{"formula": "Si(100)-(2×1), with one H on each dimer atom", "case": "etch step (*Si)2(*SiH)SiH + H2O(g) + H2O(g) → (*Si)2(*SiH)Si(OH) + H2(g) + H2O(g) (H2O replacing H, with a second H2O as the proton's relay), 1.18 nm² cell", "xc": "r2SCAN+rVV10", "interatomic Si-O distance in the activated complex (bond made by the reaction) [Å]": 1.78, "interatomic O-H distance in the activated complex (bond made by the reaction) [Å]": 1.11, "H-H distance at the transition state (a bond that the reaction forms) [Å]": 1.23, "O-H interatomic distance at the saddle point, shorter of two bonds the reaction breaks [Å]": 1.09, "O-H distance at the transition state, a bond that the reaction breaks, longer of two [Å]": 1.35, "interatomic Si-H distance in the activated complex (bond cleaved by the reaction) [Å]": 1.68}